Simulation summary

When tetragonal Ti4N3 in I4/mmm is calculated with r2SCAN+rVV10, the DOS within ~0.4 eV of E_F is 0.523 states/eV per atom.
We ran HSE06+D3(BJ) on Ga substituting for Ta in TaS2 in R-3m (1 in 8) and found that its DOS within ~0.4 eV of E_F is 0.325 states/eV per atom.
When tetragonal Hf2FeIr2CoGa2 in P-4m2 is calculated with LDA (remark: doubtful), the DOS within ~0.4 eV of E_F is 0.505 states/eV per atom and the electron spin polarization in an energy window around E_F is -5.97 %.
We ran r2SCAN+D3(BJ) on a neutral N-on-C antisite (site 2 of 2) in Ti8C4NO3 in R-3m (32-atom cell) and found that its DOS within ~0.4 eV of E_F is 0.373 states/eV per atom.